ScTiSe3 (C2/m) by DFT-r2SCAN => mean Bader basin volume (Sc) 10.6 Å³, mean Bader basin volume (Ti) 10.5 Å³, mean Bader basin volume (Se) 30.8 Å³
CuCsCl3 (#178) by r2SCAN+rVV10 => nearest neighbours (Cu–Cl) 2.29 Å, nearest neighbours (Cs–Cl) 3.57 Å
AgRu2Y6 (#71) by DFT-r2SCAN => reflectance (450 nm) 55 %, reflectance (550 nm) 56 %, reflectance (633 nm) 56 %, reflectance (650 nm) 56 %
BaLa4Si3O13 (P63) by DFT-r2SCAN => energy above hull 0.0 meV/atom, cohesive energy 6.81 eV/atom, density 5.38 g/cm³